Computed values

crystal, space group, functional, formation energy per atom [eV per atom]
monoclinic Na3Tb2BiS6, #12, DFT-r2SCAN, -1.7
trigonal NaZnGaF6, #163, DFT-r2SCAN, -2.9
NbCrB, Pnma, DFT-r2SCAN, -0.5
half-Heusler ZrNiGe, #216, DFT-r2SCAN, -0.9
half-Heusler TaRhSn, -, DFT-r2SCAN, -0.5
monoclinic Ba2USbSe6, #14, r2SCAN+rVV10, -1.5
rhombohedral K4Sm3TbTe8, #166, r2SCAN+rVV10, -1.7
triclinic SrPbSn2Cl8, #2, r2SCAN+rVV10, -1.6